Formula  Symmetry  Case  Functional  Substitution energy [eV]
MnPt2Se6  -  substitutional P on the Se site (next to 1 Mn and 2 Pt) in a sheet, sublattice concentration 1/18  hybrid DFT (HSE06)  1.2
cubic Pt7In  No. 225  substitutional Sn on the In site, sublattice concentration 1/4  PET-OMAD-S (machine-learned potential)  -0.1